Simulation summary

compound, space group, system, method, remark, result
trigonal W₂C, "P3̄1m, trigonal", Clᵢ diffusion, r2SCAN+rVV10 on rescaled r2SCAN geometries, not checked against measurements; reaching this path from the most stable site may cost more; by separate channels that join only at a higher energy, migration barrier for diffusion within the (001) plane (without zero-point energy) 1.28 eV; migration barrier for diffusion within the (001) plane (with zero-point energy from r2SCAN) 1.27 eV
tetragonal Nb₄N₃, "I4/mmm, tetragonal", "Bᵢ diffusion, B kicks out N and takes its lattice site en route", RPBE on rescaled r2SCAN geometries, not checked against measurements; a lower path may have been missed, migration barrier for diffusion within the (001) plane (without zero-point energy) 4.35 eV; migration barrier for diffusion within the (001) plane (with zero-point energy from r2SCAN) 4.32 eV
MoP, P-6m2, C migration by the interstitial mechanism, r²SCAN, not checked against measurements, migration barrier for diffusion within the (001) plane (without zero-point energy) 1.07 eV; migration barrier for diffusion within the (001) plane (with zero-point energy) 1.07 eV